Formula & Space group & Case & Method & Remark & Result \\
\hline
bare β-Si3N4(10-10) & - & N atom (bonded to 2 C and Hf, and to Si of the surface; one of 2 alike) of intact adsorbed Hf(NMe2)4, coverage 0.76 per nm² & r²SCAN on r²SCAN+rVV10 geometries & at best metastable, as a reacted form is lower; a bond of the surface opens & initial-state Bader charge of N (no core hole) -1.53 e; Bader atomic charge q(N) in the core-hole final state, hole charge counted -1.33 e; adsorbate's uptake of Bader electrons in response to core ionisation (overstates the charge transfer) 0.17; peak-to-peak variation of the initial-state nitrogen 1s shift among like atoms 0.08 eV \\
wurtzite aluminum nitride & P6₃mc, No. 186 & calcium-for-aluminum substitution neighboring a scandium-for-aluminum substitution (Ca_Al–Sc_Al), charge state -1 & DFT-r2SCAN & - & Bader effective charge of an individual N atom at a distance of 1.4 Å from the defect center -2.13 e; Bader effective charge of an individual N atom at a distance of 2.1 Å from the defect center -2.27 e; Bader effective charge of an individual N atom at a distance of 2.7 Å from the defect center -2.31 e; Bader effective charge of an individual Al atom at a distance of 2.7 Å from the defect center 2.40 e; Bader effective charge of an individual N atom at a distance of 2.8 Å from the defect center -2.31 e; Bader effective charge of an individual Al atom at a distance of 2.8 Å from the defect center 2.40 e \\